Computed values

Crystal; Theory; Remark; Thermodynamic threshold energy at 0 K [eV]
the gas-phase dissociative electron attachment e⁻ + phenol → C6H5O⁻ (SMILES Oc1[c]cccc1) + H; r2SCAN-D4//ωB97X-D3(BJ); not checked against measurements; 3.11